{"formula": "Al2ZnCuBa2", "sg": "P-6m2", "xc": "HSE06", "computed bandgap energy [eV]": 0.0}